crystal	symmetry	case	theory	result
Y$_2$NbVSe$_8$	I-4	-	TM	directionally averaged hole effective mass (harmonic mean) 0.834 m_e
CsRbPdSe2	C2/m	-	HSEsol	directionally averaged hole effective mass (harmonic mean) 0.864 m_e; Hill-averaged shear modulus G$_H$ 12.97 GPa; isotropic Young's modulus in the Voigt–Reuss–Hill (VRH) scheme 34.11 GPa; highest Γ-point phonon frequency of the simulation cell 248.2 cm^-1; mixing energy relative to Rb$_2$PdSe$_2$ and Cs$_2$PdSe$_2$ in the Immm structure 5.740 meV per atom; VRH Poisson's ratio 0.315
TaGaOCl4	C2, #5	freestanding sheet, layer number N = 1	r²SCAN+rVV10	directionally averaged hole effective mass (harmonic mean) 0.699 m_e
Sc3AlAs4S16	I-4	-	MVS	directionally averaged hole effective mass (harmonic mean) 2.863 m_e
In3Bi3TeSe5	Cm	-	DFT (r2SCAN)	directionally averaged hole effective mass (harmonic mean) 0.508 m_e; Hill-averaged shear modulus G$_H$ 9.46 GPa; isotropic Young's modulus in the Voigt–Reuss–Hill (VRH) scheme 24.97 GPa; highest Γ-point phonon frequency of the simulation cell 153.7 cm^-1; mixing energy relative to InBiTe$_2$ and InBiSe$_2$ in the R3m structure 7.734 meV per atom; VRH Poisson's ratio 0.320
MgAg$_2$TiSe$_4$	I-4	-	DFT (PBEsol)	directionally averaged hole effective mass (harmonic mean) 0.892 m_e; Hill-averaged shear modulus G$_H$ 9.76 GPa; isotropic Young's modulus in the Voigt–Reuss–Hill (VRH) scheme 27.65 GPa; elastic modulus C$_{11}$ 66.51 GPa; elastic modulus C$_{12}$ 50.23 GPa
SnC6Si	I-4	-	TASK	directionally averaged hole effective mass (harmonic mean) 0.372 m_e; median photon energy of the optical transitions 7.721 eV
Tl$_2$HSBr	P2$_1$/m	-	DFT (PBEsol)	directionally averaged hole effective mass (harmonic mean) 0.438 m_e; Hill-averaged shear modulus G$_H$ 5.80 GPa; isotropic Young's modulus in the Voigt–Reuss–Hill (VRH) scheme 15.73 GPa; VRH Poisson's ratio 0.357; aggregate compressional wave velocity V$_P$ 1.951 km s⁻¹